Calculated properties

Ir₅Co₃Nb₄ (P2/m) | PET-OMat-S (machine-learned potential) (remark: doubtful: the cell and its end members may not have kept one structure) | E_mix (ref. NbCo₂ and NbIr₂, both Fd3̄m): -85.42 meV per atom